Calculated properties

Task: estimate the HSE06 result for the FeGaF6(11-20) surface (No. 148) (2 F termination above F, from the bulk band edges).
Answer: ionisation energy 12.32 eV